Ag7CuI8 (F-43m), element: Ag; r²SCAN+rVV10, harmonic; square root of the one-axis MSD of silver atoms at 298 K from vdW-corrected r²SCAN: 0.287 Å